According to r2SCAN ΔSCF on r2SCAN+rVV10 geometries, a Hf atom (in Cl3Hf; bonded to 3 Cl, and to As of the surface) of the adsorbed product of the step HfCl4 → HfCl3* + Cl* on bare InAs(110) (coverage 0.64 per nm²) (remark: not checked against measurements; the product may have lower forms; less sure for a transition metal in a compound) has an initial-state term of ΔE_B(Hf 4f7/2) relative to Hf attached to 4 Cl in HfCl4 gas of -0.01 eV.